Simulation summary

Within PBEsol, the (10-10) surface of Pt5Ni (P-62m) (4.1 Å film) is found to have a total magnetic moment per atom of 0.50 μB per atom.

Within LDA, the (10-10) surface of Ca2Mg3Zn (P63/mmc) (10.6 Å film) is found to have a work function Φ of 3.09 eV.